DFT results

* BiSb7S6Se6, sheet: PET-OMat-S (machine-learned potential) (remark: doubtful: it includes the strain energy of another functional's geometry) energy of mixing from Bi4S3Se3 and Sb4S3Se3 as such sheets -0.925 meV/atom